Simulation summary

r2SCAN+rVV10 gives UO2Cl (space group C2/m, #12) a computed minimum direct band gap of 1.14 eV.